DFT results

NbZr6YN8 (Fm-3m, cubic) was studied in anisotropic Eliashberg theory in r2SCAN, where its Tc within anisotropic Migdal-Eliashberg theory at the r2SCAN level equals 17.1 K.
Within anisotropic Eliashberg theory in r2SCAN, YB12 (Fm-3m) is found to have a Tc within anisotropic Migdal-Eliashberg theory at the r2SCAN level of 0.0 K. When it is measured, the superconducting temperature is 4.7 K.
Within anisotropic Eliashberg theory in r2SCAN, Hf2Be2C3 (R-3m) is found to have a Tc within anisotropic Migdal-Eliashberg theory at the r2SCAN level of 0.0 K.
Within anisotropic Eliashberg theory in r2SCAN, Rh2Ge (Fm-3m, cubic) is found to have a Tc within anisotropic Migdal-Eliashberg theory at the r2SCAN level of 0.1 K.
Within anisotropic Eliashberg theory in r2SCAN, CsNi2P2 (I4/mmm) is found to have a Tc within anisotropic Migdal-Eliashberg theory at the r2SCAN level of 1.3 K.
AuPd8Ge2 (C2/m, monoclinic) was studied in anisotropic Eliashberg theory in r2SCAN, where its Tc within anisotropic Migdal-Eliashberg theory at the r2SCAN level equals 0.0 K.
Ta3Ti (C2/m, monoclinic) was studied in anisotropic Eliashberg theory in r2SCAN, where its Tc within anisotropic Migdal-Eliashberg theory at the r2SCAN level equals 11.2 K.
Sc8O7N (Fm-3m, cubic) was studied in anisotropic Eliashberg theory in r2SCAN, where its Tc within anisotropic Migdal-Eliashberg theory at the r2SCAN level equals 4.0 K.
Within anisotropic Eliashberg theory in r2SCAN, LiPrTe (I4/mmm) is found to have a Tc within anisotropic Migdal-Eliashberg theory at the r2SCAN level of 0.0 K.
Within anisotropic Eliashberg theory in r2SCAN, NdSb2 (Cmce) is found to have a Tc within anisotropic Migdal-Eliashberg theory at the r2SCAN level of 0.6 K.
Within anisotropic Eliashberg theory in r2SCAN, ZrRhSn (P-62c) is found to have a Tc within anisotropic Migdal-Eliashberg theory at the r2SCAN level of 1.0 K.
TiAlB4 (P6/mmm) was studied in anisotropic Eliashberg theory in r2SCAN, where its Tc within anisotropic Migdal-Eliashberg theory at the r2SCAN level equals 0.8 K.
Within anisotropic Eliashberg theory in r2SCAN, Zr2CO (C2/c, monoclinic) is found to have a Tc within anisotropic Migdal-Eliashberg theory at the r2SCAN level of 2.9 K.
YCaTe2 (P4/nmm, tetragonal) was studied in anisotropic Eliashberg theory in r2SCAN, where its Tc within anisotropic Migdal-Eliashberg theory at the r2SCAN level equals 4.1 K.
HfZr3N4 (Pm-3m) was studied in anisotropic Eliashberg theory in r2SCAN, where its Tc within anisotropic Migdal-Eliashberg theory at the r2SCAN level equals 13.8 K.
MgLiNa2B6C6 (R3, rhombohedral) was studied in anisotropic Eliashberg theory in r2SCAN, where its Tc within anisotropic Migdal-Eliashberg theory at the r2SCAN level equals 51.5 K.
Within anisotropic Eliashberg theory in r2SCAN, rock-salt SnAs (Fm-3m) is found to have a Tc within anisotropic Migdal-Eliashberg theory at the r2SCAN level of 1.7 K. When SnAs (Fm-3m) is measured, the superconducting temperature is 3.5 K (NaCl structure).
Rb3Po4O12 (Im-3m) was studied in anisotropic Eliashberg theory in r2SCAN, where its Tc within anisotropic Migdal-Eliashberg theory at the r2SCAN level equals 12.7 K.
Ti3Pt3GaGeSi (Cm) was studied in anisotropic Eliashberg theory in r2SCAN, where its Tc within anisotropic Migdal-Eliashberg theory at the r2SCAN level equals 0.0 K.
NbOsSn (F-43m) was studied in anisotropic Eliashberg theory in r2SCAN, where its Tc within anisotropic Migdal-Eliashberg theory at the r2SCAN level equals 12.0 K.
Within anisotropic Eliashberg theory in r2SCAN, Zr5Sc3N8 (R-3m, rhombohedral) is found to have a Tc within anisotropic Migdal-Eliashberg theory at the r2SCAN level of 8.0 K.
Within anisotropic Eliashberg theory in r2SCAN, BaNb6S8 (P-6) is found to have a Tc within anisotropic Migdal-Eliashberg theory at the r2SCAN level of 0.0 K.
HfTa2Nb5 (P4/mmm) was studied in anisotropic Eliashberg theory in r2SCAN, where its Tc within anisotropic Migdal-Eliashberg theory at the r2SCAN level equals 19.2 K.
In2Nb11HfSb2 (Fmm2, orthorhombic) was studied in anisotropic Eliashberg theory in r2SCAN, where its Tc within anisotropic Migdal-Eliashberg theory at the r2SCAN level equals 22.1 K.